DFT results

Calculations on the (101) surface of Au5Ag4Zn (space group P4/mmm) (11.4 Å film) with PBEsol (remark: doubtful) yield a density of states within about 0.2 eV of the Fermi level of 0.320 states/eV per atom.
With MS1, we obtain for a neutral Nb self-interstitial in NbNiSn (space group F-43m) (24-atom cell) a density of states within about 0.4 eV of the Fermi level of 0.879 states/eV per atom.
With r2SCAN, we obtain for ScZrN (space group P3m1) a lattice constant a of 3.249 Å and a lattice constant c of 5.346 Å.
With r2SCAN, we obtain for the (001) surface of In3Se2S2 (space group C2/m) (13.3 Å film) a work function of 4.63 eV.
Calculations on the (001) surface of MnCo2 (space group Cmcm) (5.8 Å film) with MEAM (force field) yield a surface energy of 1.72 J/m2.
Calculations on PuOsB4 (space group Cmmm) with LDA (remark: not the ground state) yield a volume of 9.8 Å³/atom.
With r²SCAN+D3(BJ), we obtain for As substituting for Te (site 2 of 2) in WMoSe2Te2 (space group P-3m1) (1 in 16) a lattice constant a of 3.394 Å, a lattice constant c of 27.21 Å, a mean distance from the doped site to its 3 nearest neighbours of 2.553 Å and a change in volume per atom of -0.920 %.
With r²SCAN-L, we obtain for a neutral Te self-interstitial in Cd5HgSe4Te2 (space group Cm) (36-atom cell) a theoretical widest gap near the Fermi level of 0.332 eV and a theoretical gap between filled and empty levels of 0.332 eV.
With PBEsol, we obtain for the MgIn2 (010) surface (space group Cm) (5.0 Å film) a surface energy of 0.57 J/m2.
With optB86b-vdW, we obtain for Sc7BiTe2Se2 (space group P1) (middle pair) a density of states within about 0.4 eV of the Fermi level of 0.916 states/eV per atom.
Calculations on AuAg4Al (space group Cmmm) with r2SCAN yield a density of states within about 0.2 eV of the Fermi level of 0.265 states/eV per atom.
With PBEsol, we obtain for a Mn dopant on an Ir site in MgIrGe (space group P4/nmm) (1 in 8) a substitution energy of 0.68 eV.